crystal	space group	system	functional	remark	result
Cd2Hg2ZnSe3S2	#8	(100) biaxial strain, ε = +1%	HSE06	-	maximum distance from Hg to its first-shell neighbors 2.682 Å; out-of-plane strain ε_⊥ for the (100) orientation -1.004 %
Ta2MnPd9	#139	[100] axis strained by +2.4%, remaining dimensions unchanged	r2SCAN+rVV10	not the ground state	electronic density of states near the Fermi level (within about 0.4 eV) 0.506 states/eV per atom; spin polarization near the Fermi level 6.82 %; maximum site-projected spin moment 4.451 μB
VCuSn2	P4/mmm	-	PBEsol	not the ground state; doubtful	density 8.452 g/cc; mean nearest-neighbour (NN) spacing 2.829 Å; unit-cell parameter a 4.783 Å; lattice constant c 3.022 Å; mean Sn-site bond distance (CN = 12) 2.953 Å
In2PAs	#164	-	HSE06	-	computed bandgap 0.00 eV